Simulation summary

Crystal & Symmetry & System & Functional & Remark & Surface energy [J/m2] \\
\hline
LuTiTaO$_{6}$ & P2$_{1}$/c & (120)-oriented surface & r2SCAN & - & 1.34 \\
Ca3IrSi3 & Cmcm & (010) surface & r2SCAN & - & 0.89 \\
CaMg$_{2}$F$_{6}$ & P4$_{2}$/mnm & (102)-oriented surface & r2SCAN & - & 0.74 \\
Os$_{2}$TaAl & Fm$\bar{3}$m & (311)-oriented surface & r2SCAN & - & 3.63 \\
Hf$_{3}$GaC & Cmcm & (150)-oriented surface & r2SCAN & - & 2.18 \\
SbAsSe$_{3}$ & Pnma & (001)-oriented surface & r2SCAN+rVV10 & - & 0.20 \\
Ni$_{4}$Si & I4/m & (121)-oriented surface, non-spin-polarized & r2SCAN & - & 1.96 \\
MgBeSi$_{2}$P$_{4}$ & I$\bar{4}$ & (110)-oriented surface & r2SCAN & - & 0.96 \\
MoRu8 & I4/mmm & (301) surface & r2SCAN & - & 2.45 \\
SrAuGa & P2$_{1}$3 & (502)-oriented surface & r2SCAN & perhaps lowered by a distortion & 0.80 \\
Ag$_{2}$HgSiSe$_{2}$S$_{2}$ & C2 & (001)-oriented surface & r2SCAN & - & 0.29 \\
Ta$_{2}$Fe$_{3}$Ga & P6$_{3}$/mmc & (10$\bar{1}$3)-oriented surface & r2SCAN & - & 2.75 \\
PdS$_{2}$Cl$_{6}$ & P$\bar{1}$ & (010)-oriented surface & r2SCAN+rVV10 & - & 0.14 \\
Mg4AgZn & I422 & (112) surface & r2SCAN & - & 0.94 \\
CdGa$_{4}$As$_{4}$Se & R3m & (11$\bar{2}$6)-oriented surface & r2SCAN & - & 0.71 \\
chalcopyrite copper gallium sulfide & - & (110)-oriented surface & r2SCAN & - & 0.54 \\
CuAu-I InAlAs$_{2}$ & - & (110)-oriented surface & r2SCAN & - & 0.92 \\
CaZnSi$_{2}$O$_{6}$ clinopyroxene & - & (110)-oriented surface & r2SCAN & - & 0.90 \\
VPtAl & P6$_{3}$/mmc & (10$\bar{1}$2)-oriented surface & r2SCAN & - & 1.73 \\
Sr8PtN4 & R-3m & (0001) surface & r2SCAN+rVV10 & - & 0.62 \\
Hf$_{2}$Ta$_{2}$Al$_{3}$ & P6/mmm & (0001)-oriented surface & r2SCAN & - & 2.30 \\
LiBi & P4/mmm & (110) surface & r2SCAN+rVV10 & - & 0.48 \\
ScCuSi & P$\bar{6}$2m & (11$\bar{2}$0)-oriented surface & r2SCAN & - & 1.86 \\
Y$_{2}$MoO$_{3}$(SeO$_{3}$)$_{3}$ & P$\bar{1}$ & (110)-oriented surface & r2SCAN+rVV10 & - & 0.71 \\
Zr3FeN & Cmcm & (001) surface & r2SCAN & - & 1.98 \\
BaCu4As3 & P4/mmm & (103) surface & r2SCAN & - & 0.61 \\
Nb$_{6}$InSb & Pm$\bar{3}$ & (210)-oriented surface & r2SCAN & - & 2.02 \\
Ni2GaS3 & Cc & (33-1) surface, no spin & PBEsol & - & 0.57 \\
Mg$_{2}$(BO$_{3}$)F & Pnma & (210)-oriented surface & r2SCAN & - & 0.83 \\
Sr$_{2}$In$_{2}$SeS$_{4}$ & P$\bar{3}$m1 & (0001)-oriented surface & r2SCAN+rVV10 & - & 0.16 \\
NdCd$_{6}$ & I4/mmm & (301)-oriented surface & r2SCAN & - & 0.71 \\
MgAg2SiTe4 & I-4 & (110)-oriented surface & r2SCAN+rVV10 & - & 0.52 \\